O at a subsurface interstitial site of W(110), the most weakly bound atom of an adsorbed layer of 10.5 O atoms/nm² (6 per cell), with the others left on the surface, most stable site 2.15 to 4.3 Å deep | rev-vdW-DF2 | maximum displacement d_max of any host atom in response to all O in the supercell 0.34 Å | lattice distortion energy of the host per cell, induced by all O atoms together 1.92 eV
atomic H on the Al-terminated NiAl(100) surface, the most weakly bound atom of an adsorbed layer of 10.6 H atoms/nm² (7 per cell), with the others left on the surface, most stable site | rev-vdW-DF2 | maximum displacement d_max of any host atom in response to all H in the supercell 0.19 Å | lattice distortion energy of the host per cell, induced by all H atoms together 0.24 eV
H absorbed interstitially beneath the Si/Ti mixed-terminated (131) surface of C54-type TiSi₂, axes a < b < c, the most weakly bound atom of an adsorbed layer of 9.5 H atoms/nm² (7 per cell), with the others left on the surface, most stable site up to 2.15 Å deep | rev-vdW-DF2 | maximum displacement d_max of any host atom in response to all H in the supercell 0.65 Å | lattice distortion energy of the host per cell, induced by all H atoms together 0.89 eV